First-principles data

Within r2SCAN+rVV10, the (110) surface plane of AlCuCoTa [F-43m, #216] (8.4 Å thick film) is found to have a computed energy band gap of 0.00 eV. Within BEEF-vdW, the (001) surface plane of In5NiPd6 [Immm, #71] (19.4 Å thick film) is found to have a computed energy band gap of 0.00 eV. The (10-11) surface plane of Ag3Pt2 [R-3m, #166] (4.8 Å thick film) was studied in hybrid DFT (HSE06), where its computed energy band gap equals 0.00 eV. The (10-11) surface plane of Ni6Ti7 [R-3m, #166] (8.2 Å thick film) was studied in hybrid DFT (HSE06), where its computed energy band gap equals 0.00 eV. Within DFT (r2SCAN), CuPt3Ba2 [R-3m, #166] is found to have a computed energy band gap of 0.00 eV. The (010) surface plane of Cr2FeSe4 [C2/m, #12] (7.2 Å thick film) was studied in hybrid DFT (HSE06) (remark: doubtful), where its computed energy band gap equals 0.34 eV. A (001) film of KHgSe (about 7 Å thick (on the ordered crystal's own axes), with Rb for the outermost K) was studied in DFT-LDA, where its computed energy band gap equals 0.92 eV. Cu2CdSiS2Se2 [Fmm2] was studied in DFT (PBEsol), where its computed energy band gap equals 0.73 eV. A (001)-oriented film of HgRb2GeSe4 (thickness t ≈ 14 Å (ordered-cell indices), Te substitution at the outermost Se sites) was studied in HSEsol (remark: doubtful: the cells may differ in a second way, such as a distortion that only some of them made, so their differences needn't come from the stated change), where its computed energy band gap equals 1.33 eV. L12 Pt3Zn was studied in OFR2, where its computed energy band gap equals 0.00 eV. The (010) surface plane of GaZn3Cu [Cmcm, #63] (23.0 Å thick film) was studied in HISS, where its computed energy band gap equals 0.00 eV. The (010) surface plane of Ga2SSe2 [Cm, #8] (7.5 Å thick film) was studied in hybrid DFT (HSE06), where its computed energy band gap equals 3.18 eV. A freestanding sheet of Pt2TiHfSe8 [C2, #5] (2-layer slab) was studied in r2SCAN+D3(BJ) (remark: doubtful: the k-points may have missed a band edge, or a crossing of bands), where its computed energy band gap equals 0.87 eV. Within hybrid DFT (HSE06), a (001)-oriented film of HfGe (t ≈ 10 Å, outermost Ge atoms replaced with Si) is found to have a computed energy band gap of 0.00 eV. The (110) surface of CoNi4 [I4/m] (7.8 Å film) was studied in HISS, where its computed energy band gap equals 0.00 eV. Within MGGAC, CdAlNi12Mn2 [I4/mmm, #139] is found to have a computed energy band gap of 0.00 eV. Within HSE12s, the (11-20) surface plane of Cr3N [P6_322, #182] (9.2 Å thick film) is found to have a computed energy band gap of 0.00 eV. The (10-10) surface plane of ordered TaW4.5Mo0.5 [P-3m1, #164] (7.8 Å thick film) was studied in DFT (r2SCAN), where its computed energy band gap equals 0.00 eV. The (100) surface plane of Au3V [P4/nmm, #129] (7.8 Å thick film) was studied in hybrid DFT (HSE06), where its computed energy band gap equals 0.00 eV. Within DFT-LDA, the (111) surface plane of NiRh3 [Pm-3m, #221] (10.7 Å thick film) is found to have a computed energy band gap of 0.00 eV. Ga2PdPtCa [P4/nmm, #129] was studied in hybrid DFT (HSE06), where its computed energy band gap equals 0.00 eV. The (001) surface plane of HgNa2F4 [C2/m, #12] (10.2 Å thick film) was studied in hybrid DFT (HSE06), where its computed energy band gap equals 4.40 eV. Within hybrid DFT (HSE06), a (0001) film of Pt2AuSn4 (about 9 Å thick (on the ordered crystal's own axes), with Ge for the outermost Sn) is found to have a computed energy band gap of 0.00 eV. Within hybrid DFT (HSE06), a (110)-oriented film of InAgAuY (roughly 10 angstroms thick) is found to have a computed energy band gap of 0.00 eV.